1. W2FeB2 (space group P4/mbm): DFT-PBEsol average DOS within approximately ±0.4 eV of the Fermi level 0.520 states/eV per atom, spin polarisation near the Fermi level -32.72 %, largest single-site spin moment (m<sub>max</sub>) 1.506 μ_B
2. monoclinic Cr<sub>2</sub>O<sub>7</sub>Si<sub>2</sub> (space group C2/m, monoclinic), Ni<sub>Cr</sub>, 1 in 6: DFT-PBEsol (remark: not the ground state) total spin moment per cell 16 μ_B, largest single-site spin moment (m<sub>max</sub>) 2.457 μ_B